Calculated properties

At the PBEsol level, Zn3CdMg2S6 in P3m1, No. 156 shows a lowest ω_opt(Γ) (< 0 if imaginary) of 29.41 cm-1, a mean clamped-ion dielectric constant of 5.380, a directionally averaged long-wavelength refractive index of 2.320 and an optical birefringence (extraordinary minus ordinary) of -0.001.

According to SevenNet-l3i5 (machine-learned potential), Sn2Ti2Te3SSe4 in P1, No. 1 (sheared by +1.2% between the [010] and [001] axes) has a lowest ω_opt(Γ) (< 0 if imaginary) of 18.22 cm-1.

At the MACE-MPA-0 (machine-learned potential) level, BaK2O2 in P-3m1, No. 164 shows an elastic tensor component C44 of 18.17 GPa, an isotropic Poisson ratio (VRH) of 0.268, a polycrystalline P-wave velocity of 3.719 km/s, a polycrystalline shear wave velocity of 2.095 km/s and a θ_D^el of 244.2 K.

At the HSE06+D3(BJ) level, BiYO2I2 in P4mm, No. 99 (+1% biaxial strain parallel to (001)) shows a theoretical energy gap of 2.70 eV.

At the PET-OMat-S (machine-learned potential) level, AlIr2ZrCa in I-4m2, No. 119 shows a lowest ω_opt(Γ) (< 0 if imaginary) of 100.7 cm-1.

According to PBEsol, Nb2Hf in Cmcm, No. 63 has a theoretical energy gap of 0.00 eV.

According to r²SCAN+rVV10, NiCoTaHf in Amm2, No. 38 has a theoretical energy gap of 0.00 eV.

According to PBEsol, CdMg3Ca2Sb4 in Cm, No. 8 has a D_calc of 4.490 g/cm^3, a mean NN distance of 2.917 Å, a length of lattice vector a of 16.95 Å, a lattice constant b of 4.643 Å, a unit-cell edge length c of 8.021 Å and a lattice angle β of the conventional cell of 118.2 deg.